{"compound": "monoclinic ordered Sn0.5Ge0.5Te", "space_group": "C2/m, No. 12", "system": "C2/m order", "method": "r2SCAN meta-GGA", "formation energy [eV/atom]": -0.11}
{"compound": "SrCa3Zn2As4", "space_group": "Amm2", "method": "PET-MAD-S 1.6 (machine-learned potential)", "formation energy [eV/atom]": -1.02}
{"compound": "rhombohedral LaMg2O6Sb", "space_group": "R-3, No. 148", "method": "DFT (PBE)", "formation energy [eV/atom]": -2.32}
{"compound": "MoTaS4", "space_group": "P-6m2", "method": "r2SCAN meta-GGA", "remark": "doubtful: it includes the strain energy of another functional's geometry", "formation energy [eV/atom]": -1.07}
{"compound": "trigonal C2SiTa", "space_group": "P3m1, No. 156", "system": "P3m1 order with 38% unlike pairs", "method": "DFT (PBE)", "formation energy [eV/atom]": 0.03}
{"compound": "trigonal ordered Hf1.5Ti1.5C2", "space_group": "P3m1, No. 156", "method": "TPSS", "remark": "doubtful: it includes the strain energy of another functional's geometry", "formation energy [eV/atom]": -0.81}
{"compound": "tetragonal titanium palladium aluminum chloride Ti2Pd3AlCl2", "space_group": "I-4m2, No. 119", "method": "PET-OMat-S (machine-learned potential)", "remark": "doubtful: it includes the strain energy of another functional's geometry", "formation energy [eV/atom]": -0.77}
{"compound": "Nb2Se8I", "space_group": "I422", "method": "DFT (PBE)", "formation energy [eV/atom]": -0.59}
{"compound": "rhombohedral ordered GaP0.6As0.4", "space_group": "R3m, No. 160", "method": "PET-MAD-S 1.6 (machine-learned potential)", "formation energy [eV/atom]": -0.48}
{"compound": "orthorhombic intermetallic LuAlSn", "space_group": "Imma, No. 74", "method": "PET-OMAD-S (machine-learned potential)", "formation energy [eV/atom]": -0.40}
{"compound": "trigonal ReSe2Te2W", "space_group": "P3m1, No. 156", "method": "DFT-LDA", "remark": "doubtful: it includes the strain energy of another functional's geometry", "formation energy [eV/atom]": -0.10}
{"compound": "TiNb", "space_group": "R-3m", "method": "rev-vdW-DF2", "remark": "doubtful: it includes the strain energy of another functional's geometry", "formation energy [eV/atom]": 0.18}
{"compound": "trigonal copper cadmium tin oxide Cu2CdSnO4", "space_group": "P-3m1, No. 164", "method": "MACE-MPA-0 (machine-learned potential)", "remark": "doubtful: it includes the strain energy of another functional's geometry", "formation energy [eV/atom]": -0.83}
{"compound": "monoclinic iron tantalum oxide FeTaO4", "space_group": "P21/c, No. 14", "method": "DFT-LDA", "remark": "not the ground state; doubtful: it includes the strain energy of another functional's geometry", "formation energy [eV/atom]": -2.38}
{"compound": "tetragonal B4C4CaZr", "space_group": "P4/m, No. 83", "method": "DFT (PBEsol)", "formation energy [eV/atom]": -0.37}
{"compound": "PdNi5GeSi5", "space_group": "Pmm2", "method": "DFT (PBE)", "remark": "doubtful: it includes the strain energy of another functional's geometry", "formation energy [eV/atom]": -0.39}